First-principles data

DFT-r2SCAN predicts that an O atom (bonded to 2 In and 2 Zn; 2.67 Å from the defect) at interstitial H (charge -1; as a hydroxyl; nearest metals Ga at 2.5 Å, Ga at 2.5 Å, Ga at 2.8 Å, In at 2.8 Å and In at 3.0 Å) in amorphous 1:2:1 indium-gallium-zinc oxide (remark: not checked against measurements; a learned potential made the glass; it may ionize in a larger cell; metals trap two of the electrons, and in HSE06 such forms are almost never as stable as charge +1; includes a lasting rearrangement of the glass; without the cell's charged background, about 0.2 eV higher per unit of positive charge; with the core hole its sign may differ) has an initial-state O 1s core-level binding energy shift relative to the O average in the defect-free film of 0.22 eV and an O 1s binding energy shift without final-state effects, relative to the same atom in the absence of the defect of -0.60 eV. DFT-HSE06 predicts that a B-site vacancy paired with an O-for-N substitution (VB–ON) in BN in F-43m (charge +1, spin 3/2, about C3v symmetry, nucleus: N with 4 B at 1.57 Å, 2.41 Å from the atom with the most spin, mean of 3 alike) (remark: a state with opposed spins is lower; not HSE06's ground state) has a p-projected spin magnetization within the atom's PAW sphere of 0.044 electrons. PBEsol on r2SCAN+rVV10 geometries gives a perovskite (BaZrO3)_8 cell with Sc occupying 1 and Nb occupying 1 of the Zr positions (most stable configuration found, fully relaxed, C2/m symmetry, pseudocubic a ≤ b ≤ c) (remark: not checked against measurements; its symmetry isn't settled) an average barium Born charge along a of 2.75 e, an average Z*_bb(Ba) of 2.75 e, a mean Born effective charge Z*_cc of Ba of 2.77 e, an average zirconium Born charge along a of 6.17 e, an average Z*_bb(Zr) of 6.17 e and a mean Born effective charge Z*_cc of Zr of 6.14 e. RPBE on r2SCAN geometries predicts that gold impurity atoms dissolved in TaN in P-62m (rich limits from the elemental reference phases or the onset of spontaneous vacancy formation, neglecting secondary compound phases) (remark: not checked against measurements; may not be converged with the cell's size; this route is in doubt) has an activation energy for interstitial diffusion at equilibrium under Ta-rich conditions, referenced to the most stable site of 7.35 eV and an activation energy for interstitial diffusion at equilibrium under N-rich conditions, referenced to the most stable site of 9.31 eV. ωB97M-V//r2SCAN+rVV10 gives the reaction O-AlBr2* + H2O → O-AlBr(OH)* + HBr (co-reactant's ligand exchange; following O-H* + AlBr3 → O-AlBr2* + HBr; the grafted Al is bonded to one O and two OH of the surface) on hydroxylated alpha-Al2O3 (0001) surface with 15.3 bridging OH groups per square nanometre (1.37 nm² supercell) (remark: r2SCAN+rVV10 missed its lab check on barriers; a lower path may exist; other bonds change too; the saddle may be that of another motion) an E_a,overall incl. desorption (largest energy increase from any state to a later one) of 0.96 eV. RPBE predicts that Te at the coincidence interface of Cu(111) with β-Si3N4(0001) (one solute atom per 0.50 nm², matched at 9:1 surface cells, rotated by 0°, Si3N4 strained by -0.3% and -0.3%) (remark: not checked against measurements; an idealized interface, with no sites tried inside the Si3N4) has a segregation energy at the most stable site, relative to a substitutional site in bulk Cu (negative = favorable segregation) of -0.86 eV. r2SCAN on r2SCAN+rVV10 geometries predicts that a surface O atom (bonded to H and In, and to Al of the adsorbate; 0.8 Å above the adsorbate-free surface's top heavy atom) beside the adsorbed product of the step O-H* + AlCl3 → O-AlCl2* + HCl on hydroxylated (111) surface of bixbyite-type In2O3 with a bridging OH coverage of 3.4 nm⁻² (θ = 0.56 nm⁻²) (remark: the product may have lower forms) has an initial-state Bader charge of O (no core hole) of -1.43 e and a final-state partial charge on O from Bader analysis, including the charge of the core hole of -0.86 e. DFT-r2SCAN predicts that an O atom (bonded to 2 Ga and 1 Zn; 2.44 Å from the defect) at an O vacancy with one H 2.5 Å away (charge -1; as H on metal; the missing O was bonded to 2 In and 2 Zn; the metals nearest to the vacant site are In at 1.7 Å, Zn at 1.8 Å, In at 2.1 Å, Zn at 2.3 Å and Ga at 3.4 Å) in low-density a-InGaZnO4 (ρ = 5.24 g/cm³) (remark: such values missed their lab check; a learned potential made the glass; it may ionize in a larger cell; metals trap two of the electrons, and in HSE06 such forms are almost never as stable as charge +1) has a ¹⁷O quadrupolar coupling constant C_Q of 6.01 MHz and a quadrupolar asymmetry of 0.39. r2SCAN-D4/SMD//B3LYP-D4 predicts that Si–N bond cleavage in the silicon nitride cluster model Si(NH2)3-NHSiH3 by HF with H3PO4 in aqueous solution (3 additional explicit water molecules, 1 M preassociated etchant, associative pathway) (remark: this method missed its lab check) has a free energy of TS5 (Si-N bond breaking) at 25 °C with respect to the separated reactants of -91.8 kJ/mol. DFT-r2SCAN predicts that the recoil ejection of H from the surface of Si(111) surface capped with one H per outermost atom and then modified by adding HF at an areal density of 1.7 nm⁻² (topmost H, bonded to 1 surface Si atom, initial velocity along the outward normal, 1.15 nm² supercell, T = 0 K) (remark: this method missed its lab check on differences between elements' cohesive energies) has a single-point removal energy of neutral H with no geometry optimization of 3.90 eV. DFT-HSE06 gives N on C's site next to S on C's site in 4H-SiC in P63mc (4H polytype, charge 0, spin 1/2, on the hexagonal site of C and the quasi-cubic site of C, about Cs symmetry, nucleus: N with 4 Si at 1.82 to 2.03 Å, part of the defect, 5.2 Å from the atom with the most spin) (remark: probably depends on the cell's size) an isotropic part of the nitrogen-14 hyperfine tensor of 0.49 MHz, a ¹⁴N dipolar HFCC A_dip (A∥ = A_iso + 2A_dip) of 0.18 MHz, a ¹⁴N quadrupole coupling constant e²qQ/h of -0.87 MHz, a η_EFG of 0.45, a spin-up minus spin-down electron count in the atom's Voronoi cell of 0.003 electrons and a p-projected spin magnetization within the atom's PAW sphere of 0.002 electrons. optB88-vdW//rev-vdW-DF2 gives the reaction TiCpCl3* → Ti(cyclo[CCHCHCHCH])Cl3* + H* on Al-terminated γ-TiAl(110) precovered with 7.3 Cl per nm² (supercell area of 1.37 nm²) (remark: the same calculation in rev-vdW-DF2 missed its lab check on clean surfaces' barriers; the surface itself rearranges; counts from the reactant's rearranged layer; the top may be too high, as its layer is in a higher form than the reactant's; the search may have missed a lower arrangement of the layer; may include a further rebuilding of the surface; the layer is metastable) a TS energy shift, covered minus clean surface, gas-referenced of 0.02 eV. ωB97X-D3(BJ) predicts that an intermediate of the gas-phase ligand exchange Rh(C2H4)2(acac) + AlCl3 → Rh(C2H4)2Cl + Al(acac)Cl2 (singlet, with both the old and the new bonds; acac: acetylacetonate) has an Al-O bond distance (bond that forms during the reaction) of 1.88 Å and a Mayer bond order for the aluminum–oxygen bond established in the course of the reaction of 1.18. ωB97M-V//ωB97X-D3(BJ) gives the gas-phase reaction Nb((CH3)3CN)(N(CH3)2)3 + Si2H6 → Nb(SiH3NC(CH3)3)(N(CH3)2)3(SiH3) (remark: not checked against measurements) a 298 K activation enthalpy for the singlet channel measured from the separated-reactant asymptote of 82.0 kJ/mol. r2SCAN+rVV10//rev-vdW-DF2 gives the reaction Co(CH2CCH2)(CO)2* → Co(CH2CCH2)(CO)* + CO* on Co(0001) (remark: this method puts whole depositions too far uphill; its magnetic state may differ from rev-vdW-DF2's) a ΔE of reaction with adsorbates at infinite separation of -0.28 eV. HSE06 on r2SCAN geometries gives a Zn atom (neighbours O at 1.97, 2.00 and 2.01 Å; nearest metal Ga at 2.65 Å; 1.93 Å from the defect) at an O vacancy with one H 4.2 Å away (charge 0; as H on metal; the missing O was bonded to 2 In and 1 Ga; the metals nearest to the vacant site are Ga at 1.9 Å, Zn at 1.9 Å, Zn at 2.3 Å, In at 3.1 Å and Ga at 3.8 Å) in amorphous 1:3:2 indium-gallium-zinc oxide (remark: a learned potential made the glass; this form is never the stable one in HSE06) an atomic s spin population ρ_s in the PAW sphere of 0.051 electrons, a p-projected spin density integrated over the atomic PAW sphere of 0.042 electrons and a d contribution to the atomic spin moment inside the PAW sphere of 0.005 electrons.